Calculated properties

| Compound | Symmetry | Theory | Result |
|---|---|---|---|
| (0001) Bi2Sn2Te5 surface | P-3m1 | r2SCAN+rVV10 | E_vac − E_VBM 5.07 eV |
| Sc3As2S | Immm | DFT-r2SCAN | calculated band gap E_g 0.00 eV |
| Th2SBr2 | R-3m | r2SCAN, with a whole hole | S K-edge XANES first-peak cross section (full core hole) 0.190 Mb; photon energy of the first S K-edge NEXAFS peak (FCH) 2475.89 eV; first inflection point of the S K-edge with a full core hole 2471.6 eV; position of the sulfur K-edge absorption maximum in the full core-hole (FCH) approximation 2475.9 eV |
| Mo2BeB | Amm2 | DFT-r2SCAN | cell volume per atom 10.8 Å3/atom |
| Ni2AlGe3 | P-4m2 | DFT-r2SCAN | enthalpy of formation -0.28 eV per atom |
| Fe5Al8 | I-43m | r2SCAN+DMFT at 600 K with a fixed double counting, paramagnetic, with an assumed rate for phonons | DMFT resistivity at 600 K 186 micro-ohm cm |
| Ca5As4P4 | C2/m | r2SCAN+rVV10 | net magnetization 0.00 μ_B/atom |
| Li2WS4 | P-42m | vdW-DF-cx | enthalpy of formation -0.81 eV per atom |
| Ba2LaO3 | Immm | DFT-r2SCAN | intrinsic (phonon-limited) resistivity along the easy transport direction at room temperature 29.83 micro-ohm cm |
| (13-3) Mg2HgSe3 surface | Cc | r2SCAN+rVV10 | surface energy 0.52 J/m² |
| V2Ru3Si | P-3m1 | Meep, on r2SCAN | contrast of the reticle's dense line/space pattern 91.4 %; two-pitch best-focus delta of the mask 11.2 nm |
| Zr3Al2O | P4/mbm | DFT-r2SCAN | bulk modulus K 123 GPa |